{"compound": "MoFe2Al", "space_group": "No. 225", "method": "RPA@PBEsol", "remark": "not the ground state; doubtful: it includes the strain energy of another functional's geometry", "formation energy [eV/atom]": -0.11}
{"compound": "Cd2Mg2SeTe3", "space_group": "R3m", "method": "PBEsol", "formation energy [eV/atom]": -0.64}
{"compound": "Ge3S4Te2", "space_group": "No. 164", "method": "rVV10", "formation energy [eV/atom]": -0.16}
{"compound": "LaCu2Zn3", "space_group": "P6/mmm", "method": "r²SCAN", "formation energy [eV/atom]": -0.31}
{"compound": "NbCdI4", "space_group": "No. 12", "method": "HSE06+D3(BJ)", "formation energy [eV/atom]": -0.67}
{"compound": "ZrAuIn", "space_group": "No. 63", "method": "PBEsol", "formation energy [eV/atom]": -0.46}
{"compound": "B2AlInPAs3", "space_group": "No. 8", "method": "HSE06", "formation energy [eV/atom]": -0.01}
{"compound": "PtAl4", "space_group": "No. 139", "method": "HSE06", "remark": "doubtful: it includes the strain energy of another functional's geometry", "formation energy [eV/atom]": -0.45}
{"compound": "pyrite-type palladium diarsenide", "method": "PET-OMAD-S (machine-learned potential)", "formation energy [eV/atom]": -0.34}
{"compound": "Nb2Ti2C3", "space_group": "No. 160", "method": "r²SCAN", "formation energy [eV/atom]": -0.78}
{"compound": "Sr2AgAs", "space_group": "No. 166", "method": "rMS-RPBEl", "formation energy [eV/atom]": -0.69}
{"compound": "Na2RuBr6", "space_group": "Fm-3m", "method": "OFR2", "formation energy [eV/atom]": -0.99}
{"compound": "Ga2Se3", "space_group": "I41md", "experimental value": "Ga2Se3 (cubic, F-43m): formation enthalpy = -408.8 kJ/mol, or -0.8474 eV/atom (298 K)", "method": "WC", "formation energy [eV/atom]": -0.54}
{"compound": "TiAlMoNi", "space_group": "No. 35", "method": "AM05", "formation energy [eV/atom]": -0.32}
{"compound": "ZrCuIn", "space_group": "No. 186", "method": "SevenNet-l3i5 (machine-learned potential)", "remark": "doubtful: it relaxed to a cell whose proportions differ from the given one's by over 8%", "formation energy [eV/atom]": -0.27}
{"compound": "Ti2NbC2", "space_group": "No. 15", "method": "r²SCAN", "formation energy [eV/atom]": -0.83}
{"compound": "TiCuAl2", "space_group": "No. 123", "method": "LDA", "formation energy [eV/atom]": -0.41}
{"compound": "ordered Sr0.5Ca1.5Zn", "space_group": "No. 123", "method": "PBEsol", "formation energy [eV/atom]": -0.13}
{"compound": "HfCo2Cu", "space_group": "P4/mmm", "method": "rVV10", "formation energy [eV/atom]": -0.22}
{"compound": "FrAu3S2", "space_group": "No. 164", "method": "r²SCAN", "formation energy [eV/atom]": -0.57}
{"compound": "Sc2HfIr2", "space_group": "No. 164", "method": "vdW-DF3-opt2", "formation energy [eV/atom]": -0.88}
{"compound": "Ca3MgAg5La3", "space_group": "No. 44", "method": "PBEsol", "formation energy [eV/atom]": -0.25}
{"compound": "ZrNiSi4", "space_group": "No. 166", "method": "LDA", "formation energy [eV/atom]": -0.49}
{"compound": "ordered Ta5Si0.5Ge0.5", "space_group": "No. 12", "method": "PET-OMat-S (machine-learned potential)", "formation energy [eV/atom]": -0.11}